RbYbS₂ (rubidium ytterbium sulfide) [R-3m, rhombohedral] by r2SCAN+rVV10 → interband ε2 (0.5 eV) 0.83, interband ε2 (0.75 eV) 4.3, interband ε2 (1 eV) 2.6, interband ε2 (1.25 eV) 1.4, interband ε2 (1.5 eV) 1.0, interband ε2 (2 eV) 0.84
FeNp2N3 [Immm] by r²SCAN → interband ε2 (3 eV) 7.4, interband ε2 (5 eV) 8.4
NiRh₂Sn₄ intermetallic [R-3m, rhombohedral] by r²SCAN → interband ε2 (0.5 eV) 56, interband ε2 (0.75 eV) 55, interband ε2 (1 eV) 29, interband ε2 (1.25 eV) 17, interband ε2 (1.5 eV) 16, interband ε2 (2 eV) 15
Y6Ni2Rh [Immm] by r²SCAN → interband ε2 (0.5 eV) 72, interband ε2 (0.75 eV) 41, interband ε2 (1 eV) 25, interband ε2 (1.25 eV) 26, interband ε2 (1.5 eV) 27, interband ε2 (2 eV) 21
CeAm₂N₃ (cerium americium nitride) [Immm, orthorhombic] by r²SCAN → interband ε2 (0.5 eV) 31, interband ε2 (0.75 eV) 21, interband ε2 (1 eV) 21, interband ε2 (1.25 eV) 12, interband ε2 (1.5 eV) 7.8, interband ε2 (2 eV) 4.8
La₂AuZn₁₆ intermetallic [R3m, rhombohedral] by r²SCAN → interband ε2 (3 eV) 13, interband ε2 (5 eV) 6.2
ZnIn₁₄Ga intermetallic [Cmmm, orthorhombic] by r²SCAN → interband ε2 (0.5 eV) 80, interband ε2 (0.75 eV) 50, interband ε2 (1 eV) 36, interband ε2 (1.25 eV) 36, interband ε2 (1.5 eV) 37, interband ε2 (2 eV) 14
Mg₂Ni intermetallic [I4/mmm, tetragonal] by r²SCAN → interband ε2 (3 eV) 16, interband ε2 (5 eV) 3.3
Cu₃AsSe₄ [I-42m, tetragonal] by r²SCAN → interband ε2 (3 eV) 8.9, interband ε2 (5 eV) 4.7
TaAgAu₄ intermetallic [P4/mmm, tetragonal] by r²SCAN → interband ε2 (0.5 eV) 60, interband ε2 (0.75 eV) 58, interband ε2 (1 eV) 53, interband ε2 (1.25 eV) 32, interband ε2 (1.5 eV) 28, interband ε2 (2 eV) 13
SrPtGe₂Si [I4mm, tetragonal] by r²SCAN → interband ε2 (0.5 eV) 48, interband ε2 (0.75 eV) 33, interband ε2 (1 eV) 31, interband ε2 (1.25 eV) 28, interband ε2 (1.5 eV) 19, interband ε2 (2 eV) 14
beta-LiSn [I4₁/amd, tetragonal] by r²SCAN → interband ε2 (3 eV) 13, interband ε2 (5 eV) 4.7
Pd₃Cu₂Ag intermetallic [P4/mmm, tetragonal] by r²SCAN → interband ε2 (3 eV) 10, interband ε2 (5 eV) 5.2
BaPt₂Zn₃ intermetallic [Cmcm, orthorhombic] by r²SCAN → interband ε2 (3 eV) 8.6, interband ε2 (5 eV) 5.8
SrRu₄Sb₁₂ (strontium ruthenium antimonide) [Im-3, cubic] by r²SCAN → interband ε2 (0.5 eV) 31, interband ε2 (0.75 eV) 13, interband ε2 (1 eV) 10, interband ε2 (1.25 eV) 7.4, interband ε2 (1.5 eV) 6.8, interband ε2 (2 eV) 17
Sr₂LaN₂ (strontium lanthanum nitride) [R-3m, rhombohedral] by r2SCAN+rVV10 → interband ε2 (0.5 eV) 0.00, interband ε2 (0.75 eV) 0.08, interband ε2 (1 eV) 0.51, interband ε2 (1.25 eV) 1.6, interband ε2 (1.5 eV) 3.3, interband ε2 (2 eV) 4.6
Zr₂Si (dizirconium silicide) [I4/mmm, tetragonal] by r²SCAN → interband ε2 (3 eV) 14, interband ε2 (5 eV) 8.9
Mg5CuZn4 [P4/mmm] by r²SCAN → interband ε2 (3 eV) 5.6, interband ε2 (5 eV) 1.7
BaIr₂Zn₃ intermetallic [Cmcm, orthorhombic] by r²SCAN → interband ε2 (3 eV) 7.4, interband ε2 (5 eV) 7.1
Sc5Se4S [Immm] by r²SCAN → interband ε2 (3 eV) 0.88, interband ε2 (5 eV) 7.6
Nb₂V₃Fe intermetallic [P6₃/mmc, hexagonal] by r²SCAN → interband ε2 (3 eV) 20, interband ε2 (5 eV) 12
antiperovskite Co₃PdN by r²SCAN → interband ε2 (3 eV) 13, interband ε2 (5 eV) 9.0
Sr₂NiRhZn₆ intermetallic [Fm-3m, cubic] by r²SCAN → interband ε2 (0.5 eV) 21, interband ε2 (0.75 eV) 10, interband ε2 (1 eV) 12, interband ε2 (1.25 eV) 15, interband ε2 (1.5 eV) 11, interband ε2 (2 eV) 9.7
Sc₂ZrS₃ (scandium zirconium sulfide) [P6₃/mmc, hexagonal] by r²SCAN → interband ε2 (0.5 eV) 84, interband ε2 (0.75 eV) 51, interband ε2 (1 eV) 50, interband ε2 (1.25 eV) 32, interband ε2 (1.5 eV) 20, interband ε2 (2 eV) 9.2